* trigonal SrAg2S2 (No. 164): r²SCAN formation energy per atom -1.08 eV per atom
* orthorhombic PbSn3Se4 (No. 65): SG4 formation energy per atom -0.48 eV per atom
* monoclinic ScAlTe3 (No. 11): PET-OMAD-S+D3(BJ) (machine-learned potential) formation energy per atom -0.68 eV per atom
* trigonal Cd3SSeTe (No. 156): r²SCAN formation energy per atom -0.68 eV per atom
* orthorhombic Ag2CdSiSe4 (No. 31): GGA-PBEsol formation energy per atom -0.33 eV per atom
* Cd3SeC3 (P-6m2): revTPSS formation energy per atom 0.74 eV per atom
* cubic Sr2RuAlO6 (No. 225): HSE (remark: not the ground state) formation energy per atom -2.41 eV per atom
* HfRuNiSi2 (I-4m2): DFT-LDA formation energy per atom -0.77 eV per atom
* tetragonal SrLiN (No. 107): PET-OMAD-S+D3(BJ) (machine-learned potential) formation energy per atom -0.21 eV per atom
* monoclinic Rb2PbCd2Se4 (No. 12): PET-MAD-S 1.6 (machine-learned potential) formation energy per atom -1.00 eV per atom
* cubic InCuSn (No. 216): r²SCAN+rVV10 formation energy per atom -0.03 eV per atom
* HfTiZnIn (P4mm): HSE formation energy per atom -0.15 eV per atom